DFT-PBE predicts that the (11-20) surface of InAl2N2As (P3m1) (8.7 Å film) has a theoretical band-gap energy of 0.00 eV. vdW-DF gives fluorite-type CoSi$_2$ a theoretical band-gap energy of 0.00 eV. DFT (LDA) gives Cs$_3$Rb$_3$Cl$_3$IBr$_2$ (Cmm2) a theoretical band-gap energy of 3.90 eV. DFT-HSE06 gives a two-dimensional crystal of BiSbSe$_3$ a theoretical band-gap energy of 1.14 eV.